According to optB88-vdW//rev-vdW-DF2, the surface reaction cyclo[C(CH₂C)CHCHCHCH](a) → CHCHCHCHCCH₂C(a) on the Ir(100) facet (remark: not checked against measurements) has a reaction energy E_rxn, non-interacting separate adsorbates of 0.49 eV. At the RPBE//rev-vdW-DF2 level, the reaction Al(CH3CH(CH2)CH3)3Cl* → Al(CH3CH(CH2)CH3)2Cl* + CH3CH(CH2)CH3* on Al/Cu-terminated θ-CuAl2(101) (remark: this method puts whole depositions too far uphill) shows a reaction energy E_rxn, non-interacting separate adsorbates of -0.78 eV. According to r2SCAN+rVV10, the ligand transfer F* + NbCl5 → Cl* + NbFCl4, which hands Cl to a top Al atom (originally bonded to 5 F) on α-AlF3(01-12) at its fivefold site (1.92 nm² cell) (remark: not checked against measurements; the ligand ends on another atom) has a ΔE from the most strongly bound state found to the isolated products of 2.23 eV. At the RPBE//rev-vdW-DF2 level, AlHCl* → AlCl* + H* on the Al-terminated NiAl(100) surface (remark: this method puts whole depositions too far uphill) shows a reaction energy E_rxn, non-interacting separate adsorbates of -0.36 eV. At the r2SCAN+rVV10//rev-vdW-DF2 level, the reaction C2H4* → 2 CH2* on Si-terminated PtSi(011) (axes b < a < c) precovered with 15.8 Si per nm² (1.58 nm² cell) (remark: not checked against measurements; the surface itself rearranges; the layer rearranges into a higher form than its reference, and a lower one may exist; the search may have missed a lower arrangement of the layer) shows a reaction energy E_rxn, non-interacting separate adsorbates of -0.01 eV. At the rev-vdW-DF2 on r2SCAN+rVV10 geometries level, the reaction B-N + HCl → B-Cl + H-N of one molecule with one B-N bond in a-BN (sp²) (single 1.44 Å bond picked for low TS energy, attacked B 3-fold coordinated by N, leaving N 3-fold coordinated by B with its other bonds at 106° and 112° to this one) (remark: the same calculation in r2SCAN+rVV10 missed its lab check on reaction energies; the glass is a bond-switching model) shows an overall reaction energy from the free gas molecule and guest-free glass to the product (negative if downhill) of -1.23 eV. At the RPBE//r2SCAN+rVV10 level, the etch step (*Ge)GeBr3 + HBr(g) → *GeH + GeBr4(g) (HBr breaking the last Ge-Ge back bond; once the site has reacted with 2 HBr) on Ge(100)-2×1 with the dangling bond of every dimer atom saturated by one Br (1.28 nm² surface cell) (remark: not checked against measurements; includes the strain of a crowded layer; may include the relief of strain in an etched pit) shows a reaction energy from separated reactants to separated products of -2.61 eV, an energy of the adsorbed products relative to the separated reactants of -2.30 eV and an E_des of the gaseous product of -0.31 eV. At the rev-vdW-DF2 level, HN(CH₃)₂* → N(CH₃)₂* + H* on Al/Cu-terminated η2-CuAl(001) (axes b < c < a) (remark: not checked against measurements) shows a reaction energy E_rxn, non-interacting separate adsorbates of 0.03 eV. At the rev-vdW-DF2 level, HCHO* → CH₂* + O* on Ru(0001) already carrying 11.8 × 10¹⁴ F adatoms/cm² (surface cell area 1.02 nm²) (remark: not checked against measurements) shows a reaction energy E_rxn, non-interacting separate adsorbates of 0.62 eV. At the rev-vdW-DF2 level, the reaction (Cp)* → cyclo[CCHCHCHCH]* + H* on Ni-terminated δ-Ni2Si(100) (axes b < a < c) precovered with 15.3 Si per nm² (surface cell area 1.05 nm²) (remark: not checked against measurements; the surface itself rearranges) shows a reaction energy E_rxn, non-interacting separate adsorbates of 0.03 eV. At the r2SCAN+rVV10//rev-vdW-DF2 level, SiClI₂* → SiClI* + I* on Co/Si-terminated CoSi₂(110) (remark: not checked against measurements) shows a reaction energy E_rxn, non-interacting separate adsorbates of -0.39 eV. According to RPBE//r2SCAN+rVV10, the reaction SiH3* + H* → SiH2* + H2(g) (elimination from an adsorbed fragment; the group's H leaves with the other site's H) at two bonded surface atoms (In-H and N-SiH3) on otherwise clean (101̄0)-oriented InN surface (1.61 nm² surface cell) (remark: not checked against measurements) has an energy of reaction to the separated products of 1.73 eV, an energy of reaction to the adsorbed products (desorption not included) of 1.73 eV and an energy required to desorb the gaseous product of 0.00 eV.